DFT results

PBE0@PBE predicts that a sheet of Ge2SeTe (+1% uniaxial strain in its plane, at right angles to a shortest lattice vector) has a calculated min. direct gap of 1.739 eV.